DFT results

## AlF₆In₂Na (Fm3̄m, no. 225)
r2SCAN results
volume: 14 Å³/atom